Computed values

Task: estimate the DFT (r2SCAN) result for Pd in #225 ([100] tensile deformation with full transverse and shear relaxation) (remark: a lower, probably false magnetic state was set aside).
Answer: true stress σ at a tensile strain of 1% 0.68 GPa, true stress σ at a tensile strain of 2.5% 1.77 GPa and true stress σ at a tensile strain of 5% 3.55 GPa

Q: What does RPBE give for InAs in #216 (one-dimensional strain normal to (100), laterally clamped)?
A: The true stress σ at a tensile strain of 18% is 8.89 GPa, the true stress σ at a tensile strain of 21% is 9.76 GPa, the true stress σ at a tensile strain of 24% is 10.4 GPa, the true stress σ at a tensile strain of 27% is 11.0 GPa, the true stress σ at a tensile strain of 30% is 11.3 GPa and the true stress σ at a tensile strain of 33% is 11.5 GPa.

Q: What does r2SCAN+rVV10 give for HfS2 in P-3m1 (1T polytype, in tension along [2-1-10], other stresses relaxed) (remark: past the first instability in r2SCAN+rVV10)?
A: The true stress σ at a tensile strain of 15% is 15.3 GPa, the true stress σ at a tensile strain of 17.5% is 16.9 GPa, the true stress σ at a tensile strain of 20% is 18.4 GPa, the true stress σ at a tensile strain of 22.5% is 19.6 GPa, the true stress σ at a tensile strain of 23.8% is 20.1 GPa and the true stress σ at a tensile strain of 25% is 20.4 GPa.

Task: estimate the RPBE result for Ni in #225 ([100] tensile deformation with full transverse and shear relaxation).
Answer: true stress σ at a tensile strain of 1% 1.56 GPa, true stress σ at a tensile strain of 2.5% 4.04 GPa, true stress σ at a tensile strain of 5% 8.15 GPa, true stress σ at a tensile strain of 7.5% 12.2 GPa, true stress σ at a tensile strain of 10% 16.1 GPa and true stress σ at a tensile strain of 12.5% 19.4 GPa

Task: estimate the DFT-PBEsol result for Ru in #225 (one-dimensional strain normal to (111), laterally clamped) (remark: past the first instability in r2SCAN).
Answer: true stress σ at a tensile strain of 24% 55.6 GPa and true stress σ at a tensile strain of 27% 53.5 GPa

Q: What does DFT (r2SCAN) give for AlP in F-43m (in tension along [110], other stresses relaxed)?
A: The true stress σ at a tensile strain of 1% is 1.34 GPa, the true stress σ at a tensile strain of 2.5% is 3.27 GPa, the true stress σ at a tensile strain of 5% is 6.21 GPa, the true stress σ at a tensile strain of 7.5% is 8.83 GPa, the true stress σ at a tensile strain of 10% is 11.1 GPa and the true stress σ at a tensile strain of 12.5% is 13.1 GPa.

Task: estimate the DFT (r2SCAN) result for AlNi in #221 ([221] tensile deformation with full transverse and shear relaxation) (remark: past the first instability in r2SCAN).
Answer: true stress σ at a tensile strain of 10% 19.7 GPa, true stress σ at a tensile strain of 12.5% 22.3 GPa, true stress σ at a tensile strain of 15% 24.0 GPa, true stress σ at a tensile strain of 17.5% 24.9 GPa, true stress σ at a tensile strain of 20% 25.2 GPa and true stress σ at a tensile strain of 22.5% 25.0 GPa

Q: What does DFT (r2SCAN) give for SiO2 in #92 (α-cristobalite, uniaxial tension along [001], other stresses relaxed) (remark: past the first instability in r2SCAN)?
A: The true stress σ at a tensile strain of 5% is 2.20 GPa, the true stress σ at a tensile strain of 7.5% is 3.34 GPa, the true stress σ at a tensile strain of 10% is 4.42 GPa, the true stress σ at a tensile strain of 12.5% is 5.60 GPa, the true stress σ at a tensile strain of 15% is 7.52 GPa and the true stress σ at a tensile strain of 15.6% is 8.18 GPa.

Task: estimate the RPBE result for AlCo in #221 (relaxed [111] tensile loading at a fixed hydrostatic pressure of −2 GPa, stress and strain measured from equilibrium at that pressure).
Answer: true stress σ at a tensile strain of 1% 2.93 GPa, true stress σ at a tensile strain of 2.5% 6.83 GPa, true stress σ at a tensile strain of 5% 12.1 GPa, true stress σ at a tensile strain of 7.5% 16.2 GPa, true stress σ at a tensile strain of 10% 19.2 GPa and true stress σ at a tensile strain of 12.5% 21.4 GPa

Task: estimate the DFT-PBEsol result for Al3Ta in #139 (D0₂₂, ideal tension in [111], relaxed transverse and shear stresses) (remark: past the first instability in r2SCAN).
Answer: true stress σ at a tensile strain of 15% 20.6 GPa, true stress σ at a tensile strain of 17.5% 21.1 GPa, true stress σ at a tensile strain of 20% 21.4 GPa, true stress σ at a tensile strain of 22.5% 21.7 GPa, true stress σ at a tensile strain of 25% 21.8 GPa and true stress σ at a tensile strain of 27.5% 21.5 GPa

Q: What does DFT (r2SCAN) give for GaSb in #216 (pulled along [100] under a steady isostatic pressure of 4 GPa, otherwise free to deform, stress and strain zeroed after pressurization)?
A: The true stress σ at a tensile strain of 15% is 11.2 GPa, the true stress σ at a tensile strain of 17.5% is 12.8 GPa, the true stress σ at a tensile strain of 20% is 14.1 GPa, the true stress σ at a tensile strain of 22.5% is 15.0 GPa, the true stress σ at a tensile strain of 25% is 15.6 GPa and the true stress σ at a tensile strain of 26.5% is 15.8 GPa.

Q: What does DFT (r2SCAN) give for TiN in #225 (pulled along [111] under a steady isostatic pressure of 8 GPa, otherwise free to deform, stress and strain zeroed after pressurization) (remark: past the first instability in r2SCAN)?
A: The true stress σ at a tensile strain of 17.5% is 73.6 GPa.

Q: What does RPBE give for SnCu3 in #59 (D0a, cell axes b < c < a, [001] uniaxial tensile loading, transverse and shear stresses relaxed)?
A: The true stress σ at a tensile strain of 1% is 0.53 GPa, the true stress σ at a tensile strain of 2.5% is 1.28 GPa, the true stress σ at a tensile strain of 5% is 2.49 GPa, the true stress σ at a tensile strain of 7.5% is 3.64 GPa, the true stress σ at a tensile strain of 10% is 4.12 GPa and the true stress σ at a tensile strain of 10.6% is 4.21 GPa.

Q: What does RPBE give for AlN in #216 ([110] tensile deformation with full transverse and shear relaxation)?
A: The true stress σ at a tensile strain of 1% is 2.97 GPa, the true stress σ at a tensile strain of 2.5% is 7.06 GPa, the true stress σ at a tensile strain of 5% is 13.1 GPa, the true stress σ at a tensile strain of 7.5% is 18.1 GPa, the true stress σ at a tensile strain of 10% is 22.2 GPa and the true stress σ at a tensile strain of 12.5% is 25.5 GPa.

Task: estimate the RPBE result for Y2O3 in #206 (cubic bixbyite, relaxed uniaxial tension in the [110] direction).
Answer: true stress σ at a tensile strain of 15% 14.7 GPa, true stress σ at a tensile strain of 16.2% 14.5 GPa and true stress σ at a tensile strain of 17.5% 14.1 GPa

Task: estimate the DFT-PBEsol result for an ordered alloy with Ni on 1 of 16 Cu sites in Cu in #225 (neutral Cu15Ni cell of space group Im-3m, uniaxial tension along [110], other stress components relaxed).
Answer: true stress σ at a tensile strain of 1% 1.59 GPa, true stress σ at a tensile strain of 2.5% 3.48 GPa, true stress σ at a tensile strain of 5% 5.38 GPa, true stress σ at a tensile strain of 6.2% 5.88 GPa, true stress σ at a tensile strain of 7.5% 6.03 GPa and true stress σ at a tensile strain of 8.8% 5.92 GPa